DFT results

We ran r²SCAN on NiAl2 [P-62m, No. 189] and found that its electrical resistivity at 300 K is 17.4 μΩ-cm. We ran GGA-PBEsol on WMoCo2 [Cmmm] and found that its electrical resistivity at 300 K is 7.2 μΩ-cm. When TiAuAl [Immm, No. 71] is calculated with GGA-PBEsol, the electrical resistivity at 300 K is 38.5 μΩ-cm. We ran GGA-PBEsol on ordered Hf0.5Zr0.5AgCuAl [P-4m2, No. 115] and found that its electrical resistivity at 300 K is 24.3 μΩ-cm. We ran GGA-PBEsol on Hf2NbRu2Cu [P4mm, No. 99] and found that its electrical resistivity at 300 K is 39.5 μΩ-cm. We ran GGA-PBEsol on Lu4CNO2 [I4/mmm, No. 139] and found that its electrical resistivity at 300 K is 17.3 μΩ-cm. When Mg5InAl [P4/mmm, No. 123] is calculated with r²SCAN, the electrical resistivity at 300 K is 9.4 μΩ-cm. We ran GGA-PBEsol on La2P [Pnnm] and found that its electrical resistivity at 300 K is 101.5 μΩ-cm.